Computed values

[rev-vdW-DF2] (101) surface of α-cristobalite SiO2 with 4.9 Q³ silanols/nm², band of the antisymmetric C-H stretch of CH3 bonded to Si (6 modes per cell) at the reacting site before the step O-SiMe3* + MoO2Cl2 → O-MoO2Cl* + SiMe3Cl (earlier: SiMe3(NMe2) binds at O-H and loses NMe2 as HNMe2), 1.6 nm² cell: mean internuclear distance r of the bonds taking part in the stretch = 1.103 angstrom
[optB88-vdW//rev-vdW-DF2] reaction Ru(CH2CHCHCH2)(PhEt)* → Ru(cyclo[C(CHCH3)CHCHCHCHCH])(CH2CHCHCH2)* + H* on Ru(0001) precovered with 7.5 H per nm², 1.59 nm² cell, PhEt: ethylbenzene (remark: the same calculation in rev-vdW-DF2 missed its lab check on clean surfaces' barriers; a bond is so stretched that an adsorbate may be little more than its pieces): activation energy (Ea) relative to the adsorbed reactant state = 0.55 eV
[rev-vdW-DF2] Ni(CO)3 on Si-terminated NiSi2(111) with 15.6 preadsorbed Si atoms per nm², 1.15 nm² cell: shortest adsorbate-to-substrate Ni–Si bond distance = 2.28 angstrom, internal Ni-C bond length of the adsorbate = 1.79 angstrom, internal C-O bond length of the adsorbate = 1.15 angstrom
[rev-vdW-DF2] stepped Ir(211) with one top-plane Ir atom replaced by H, H sits at the side of the vacancy, whose formation is included (remark: this method missed its lab check on pure metals): substitution energy E_sub, H on Ir site, μ_H = ½ μ(H2, gas), μ_Ir = μ(bulk Ir) = -0.25 eV, segregation energy relative to the equivalent site 4.6 Å below the surface (negative if this site is favored) = -2.29 eV
[HSE06 on r2SCAN+rVV10 geometries] wurtzite-structure AlN with 6.25% anion-site occupancy by oxygen and 2.08% charge-compensating metal-site vacancies, (0001) film at +1% biaxial strain, Al47N45O3 cell, uniform polarization reversal through the layered hexagonal structure: computed electronic band gap (at the transition state) = 4.98 eV
[r2SCAN-D4//ωB97X-D3(BJ)] bimolecular gas-phase exchange Pt(CH2CHCH2)2 + Si2H6 → PtH(CH2CHCH2) + CH2CHCH2SiH2SiH3 (remark: not checked against measurements): ΔrH(298 K) = 111.3 kJ mol⁻¹
[DFT-LDA] Mg/Sb co-substituted rutile TiO2 (2 Mg and 4 Sb per 12 f.u., each replacing one Ti), lowest arrangement found, stress-free, space group Pmmn, the ideal rutile cell's axes a ≤ b, single domain at 0 K and fixed strain (remark: the same calculation in r2SCAN+rVV10 missed its lab check; undoped rutile TiO2 comes out much too soft): large-signal permittivity along b over ±1 MV/cm = 32.6, change in polarization along b on applying 1 MV/cm = 2.80 μC/cm2, volumetric capacitive energy density at 1 MV cm⁻¹ along b = 1.39 J/cm³
[PBEsol ΔSCF on HSE06 geometries] (110) silicon with HfO2 over an interlayer of SiO2, O atom (bonded to 3 Hf at 2.01 to 2.21 Å; 2.9 Å from the defect's centre; 2.9 Å into the amorphous HfO2 from the SiO2/HfO2 interface nearest the channel's upper face) at an O vacancy (charge 0; 3.5 Å into the amorphous HfO2 from the SiO2/HfO2 interface nearest the channel's upper face) in a stack (remark: atoms' shifts narrowly missed their lab check; one small model of the interface; includes this model's interface dipole): final-state part of the O 1s CLS referenced to the defect-free amorphous SiO2 mean line on the channel's upper face = -1.39 eV
[LAK on r2SCAN geometries] amorphous Ga2O3, Ga atom (neighbours O at 1.86, 1.99, 2.02 and 2.03 Å; nearest metal Ga at 2.92 Å; 1.67 Å from the defect) with the most spin in its sphere at an O vacancy holding one H (charge 0; as H on metal; the missing O was bonded to 3 Ga; nearest metals Ga at 1.5 Å, Ga at 1.7 Å, Ga at 2.7 Å, Ga at 2.8 Å and Ga at 3.4 Å) (remark: not checked against measurements; a learned potential made the glass; the isotropic part lacks core polarization; this form is never the stable one in HSE06): ⁶⁹Ga isotropic HFC constant = 2549 MHz, smallest-magnitude principal value of the ⁶⁹Ga hyperfine tensor = 2475 MHz, ⁶⁹Ga HFC tensor principal value of intermediate magnitude = 2478 MHz, ⁶⁹Ga hyperfine tensor eigenvalue of greatest magnitude = 2692 MHz
[optB88-vdW on rev-vdW-DF2 geometries] hydroxylated α-Al2O3(0001), with 15.3 bridging OH per nm², ordered monolayer of the aminosilane C10H16F9NSi (O-H* + R-SiMe2(NMe2) → O-SiMe2R* + HNMe2, R = 1H,1H,2H,2H-perfluorohexyl), 2.56 molecules per nm², 2 per cell (remark: this kind of calculation missed its lab check; such changes were mostly too negative): surface-dipole contribution to the work function change on coating (vacuum-level step, no band bending) = 1.20 eV
[DFT (r2SCAN)] rutile stannic oxide [No. 136], N substituting for O, net spin 1 μB at charge 0 and 0 μB at charge -1 (remark: such energies were too low in their lab check): optical ionization energy (vertical) for electron detrapping from charge -1 = 1.08 eV, vertical emission energy for radiative hole capture at charge state -1 = 0.70 eV
[r2SCAN+rVV10] Mo(110)/wz-Al0.67Sc0.33N(0001)/Mo(110) heterostructure under short-circuit conditions, 8 cation planes thick, ordered alloy with zigzag chains of the rarer cation, bcc Mo strained to fit the film, abrupt single-domain model, with Sc in place of all the outermost cations at its top interface, polarized away from the top interface (remark: not checked against measurements; carriers spilled into the film in r2SCAN+rVV10, so barriers and fields reflect a pinned band edge, not the interface): n-type Schottky barrier shift at the top interface with respect to the stoichiometric case = -1.53 eV
[PBE0-D3(BJ)/SMD//B3LYP-D4] aqueous Al-N scission with HCl as the etching species (AlF2(H2O)-NHAl(OH)2(H2O) cluster for AlN), 3 further explicit waters, etchant at 1 mol/L, its parts already together, a path on which the metal first binds the new group (remark: this method missed its lab check; includes the metal's uptake of water; the metal may hold too few waters; forms with a further bridge, which can be much lower, were left out): G(reactant complex) − G(separated reactants) at 25 °C = -31.9 kJ mol⁻¹, activation free energy ΔG‡ from the isolated reactants to TS1 at 25 °C (H transfer with formation of the Al-Cl bond) = 9.7 kJ mol⁻¹, Gibbs energy with respect to the infinitely separated reactants of the intermediate with the bond intact and a new group other than water coordinated to the metal at 25 °C = -12.1 kJ mol⁻¹, G_rel(TS2) at 25 °C (Al–N bond rupture, isolated reactants = 0) = 31.6 kJ mol⁻¹, Gibbs free energy of the product complex relative to the separated reactants at 25 °C = -62.0 kJ mol⁻¹
[r2SCAN on HSE06 geometries] monoclinic hafnia [No. 14], W-La pair (W_Hf–La_Hf), charge +2, spin 1/2, about C1 symmetry, nucleus: Hf with 7 O at 2.01 to 2.24 Å, 2.22 Å from the atom with the most spin (remark: the isotropic part lacks core polarization): Hf-177 isotropic HFCC = -8.77 MHz, ¹⁷⁷Hf dipolar HFC A_dip (A∥ = A_iso + 2A_dip) = -0.45 MHz
[hybrid DFT (HSE06)] 4H-SiC [P63mc], O on C's site next to interstitial H, on the quasi-cubic site of C, net spin 1 μB at charge 0 and 0 μB at charge -1, in a metastable form at charge 0: mass-weighted lattice relaxation ΔQ between the 0 and -1 charge states = 4.38 amu^½ Å, maximum ionic displacement between the 0 and -1 charge states = 0.67 angstrom
[r2SCAN+rVV10] amorphous carbon-doped silicon oxide (SiCOH) with a methyl/Si molar ratio of one third (represented by Si30C10O55H30), reaction Si-O + HBr → Si-Br + H-O of one molecule with one Si-O bond, mean over 3 typical bonds (remark: barely checked against measurements; the glass is a bond-switching model; probably about 0.2 eV too low, to judge by coupled cluster on molecules; at some sites the attacked bond doesn't fully break; at some sites a higher saddle may lie on the way): energy of the transition state with respect to the separated reactants (free molecule and glass) = 1.52 eV, activation energy relative to the molecule's lowest-energy state next to the bond = 1.67 eV
[hybrid DFT (HSE06)] hexagonal La2O3 [P-3m1], Co on La's site, charge 0, spin 2, about Cs symmetry, nucleus: La with 7 O at 2.37 to 2.83 Å, 3.95 Å from the atom with the most spin, mean of 2 alike (remark: hardly checked against measurements for such a metal; the isotropic part lacks core polarization): eigenvalue of the ¹³⁹La hyperfine interaction tensor with the smallest absolute value = 3.23 MHz, ¹³⁹La A-tensor principal component (intermediate in magnitude) = 3.53 MHz, principal ¹³⁹La hyperfine coupling of largest magnitude = 5.37 MHz
[PBE0-D3(BJ) on r2SCAN+rVV10 geometries] Si28B6P4O75 glass (a borophosphosilicate with Si, B and P in the atomic proportions 14:3:2), reaction P-O + HBr → P-Br + H-O of one molecule with one P-O bond, lowest found in a search over such bonds (remark: the same calculation in r2SCAN+rVV10 missed its lab check on reaction energies; the glass is a bond-switching model): energy change on reaction, starting from the free gas and the gas-free glass (negative when favoured) = -0.11 eV
[r2SCAN+rVV10] bare W(110), reaction WCl5 → WCl4* + Cl* (dissociative adsorption), 1.13 nm² cell: Bader charge of the reacting Cl atom at the transition state = -0.61 e
[r2SCAN+rVV10] hydrogenated amorphous silicon, with 10% H (modelled as H12Si108), reaction Si-Si + HBr → Si-Br + H-Si of one molecule with one Si-Si bond, at one 2.43 Å bond picked for a low product, with the attacked Si bonded to 4 Si, and the leaving Si to 4 Si at angles of 62°, 91° and 119° to the bond, in the product (remark: a learned potential made the glass; the molecule falls apart with no barrier): r(Si_attacked···Si_leaving) = 3.48 angstrom, d(Si–Br) between the attacked atom and the Br from the molecule = 2.26 angstrom, distance d(Br–H) between the molecule's Br and the H being transferred = 5.74 angstrom, separation between the departing silicon and the hydrogen being transferred = 1.50 angstrom
[r2SCAN+rVV10] β-Si3N4(0001) with NH2 and NH coverages of 6.0 and 6.0 nm⁻², band of the wag of NH2 bonded to two Si (one mode per cell) at the reacting site after the step N-H* + MoF6 → N-MoF5* + HF, 1.5 nm² cell (remark: not checked against measurements; other bonds also changed, which the equation doesn't show; the product may have lower forms): IR intensity per cell with the field normal to the surface = 17 km/mol
[RPBE//rev-vdW-DF2] reaction Ni(tmeda)Cl2(g) + BH3(g) → Ni(s) + BHCl2(g) + 2 C2H2(g) + 2 HCN(g) + 6 H2(g), tmeda: tetramethylethylenediamine (remark: this method missed its lab check, putting depositions too far uphill): ZPE-uncorrected reaction energy (electronic energies only) = 7.02 eV, reaction free energy ΔG(T = 200 °C, pi = 1 bar for each gas) = -0.86 eV, reaction free energy ΔG(T = 300 °C, pi = 1 bar for each gas) = -2.18 eV, reaction free energy ΔG(T = 400 °C, pi = 1 bar for each gas) = -3.51 eV
[ωB97M-V//ωB97X-D3(BJ)] gas-phase oxidative addition WCp2 + H2O → WHCp2(OH) (remark: this method missed its lab check on transition metals' reaction enthalpies; strong spin-orbit coupling is left out): reaction free energy ΔG at 300 °C and 1 bar = -41.6 kJ mol⁻¹, reaction free energy ΔG at 400 °C and 1 bar = -25.8 kJ mol⁻¹
[DFT (r2SCAN)] RhAl [Pm-3m], Zn on Al's site: QTAIM atomic charge q(Zn) = 0.45 e, Zn magnetic moment = 0 Bohr magnetons, relaxation volume ΔV_rel = -0.3 Å3, nearest Zn–Rh separation = 2.60 angstrom, nearest Zn–Al separation = 2.96 angstrom